Simulation summary

formula  system  method  remark  transition-state energy relative to the initial state, excluding zero-point energy [eV]
N migration toward the Al/Rh-terminated (110) face of RhAl from just beneath it  1.3 × 10¹⁴ N atoms/cm², migration from the most favorable site 2.15–4.3 Å deep to the most favorable one no deeper than 2.15 Å  RPBE on rescaled rev-vdW-DF2 geometries  not checked against measurements; not the effective barrier, as the route passes a lower minimum that would trap the atom  0.29
inward diffusion of F at the Al-terminated γ-TiAl(110) surface  indices of the four-atom cell, the most weakly bound atom of an adsorbed layer of 4.4 F atoms/nm² (3 per cell), with the others left on the surface, from its most stable site up to 2.15 Å deep to that 2.15 to 5 Å deep  r2SCAN+rVV10 on rescaled rev-vdW-DF2 geometries  not checked against measurements; the slab may have a lower magnetic state; not the effective barrier, as the route passes a lower minimum that would trap the atom  0.71
outward diffusion of P at the Si-terminated PtSi(011) surface  axes b < a < c, 1.3 P atoms/nm², from its most stable site 2.37 to 4.73 Å deep to that up to 2.37 Å deep  r2SCAN+rVV10 on rescaled rev-vdW-DF2 geometries  not checked against measurements; metastable, as a structure with a displaced host atom lies lower; the saddle leads to a state with a displaced host atom; not the effective barrier, as the route passes a lower minimum that would trap the atom  1.22
outward S diffusion at the RhSi(011) surface (MnP structure, Si termination)  lattice setting b < a < c, 1.3 × 10¹⁴ S atoms/cm², initial state the most stable site at depth ≤ 2.15 Å, final state the most stable surface site  RPBE on rescaled rev-vdW-DF2 geometries  not checked against measurements; metastable, as a structure with a displaced host atom lies over 1 eV lower; the saddle leads to a state with a displaced host atom; not the effective barrier, as the route passes a lower minimum that would trap the atom  0.15
inward diffusion of O at the Pd(111) surface  1.7 O atoms/nm², from its most stable site up to 2.15 Å deep to that 2.15 to 4.3 Å deep  r2SCAN+rVV10 on rescaled rev-vdW-DF2 geometries  not checked against measurements; not the effective barrier, as the route passes a lower minimum that would trap the atom  1.11
near-surface Cl diffusion into the Si-terminated (112) slab of tetragonal MoSi2  1.2 Cl/nm², most stable site at depth ≤ 2.15 Å → most stable site at 2.15–4.3 Å depth  rev-vdW-DF2  not checked against measurements; a host atom moved far off its site; metastable, as a structure with a displaced host atom lies over 1 eV lower; the saddle leads to a state with a displaced host atom; not the effective barrier, as the route passes a lower minimum that would trap the atom  1.09
S ingress at the Si-terminated (021) face of ZrSi2  axes c < a < b, 1.6 S atoms/nm², from its most stable site up to 2.58 Å deep to that 2.58 to 5.16 Å deep  RPBE on rescaled rev-vdW-DF2 geometries  not checked against measurements; metastable, as a structure with a displaced host atom lies over 1 eV lower; a lower route may have been missed; the saddle leads to a state with a displaced host atom; not the effective barrier, as the route passes a lower minimum that would trap the atom  1.82
outward migration of O at the CsCl-structured RuSi(110) surface with mixed Ru/Si termination  9.6 at./nm² of adsorbed O (7 per simulation cell), weakest-bound atom migrating from the deeper (2.15–4.3 Å) to the shallower (≤ 2.15 Å) subsurface region, most stable site in each, others as surface spectators  BEEF-vdW on rescaled rev-vdW-DF2 geometries  not checked against measurements; the layer reconstructs the surface, and other reconstructions may be lower; a whole plane shifted sideways, so it may depend on the slab's size; the saddle leads to a state with another adatom moved; not the effective barrier, as the route passes a lower minimum that would trap the atom  0.56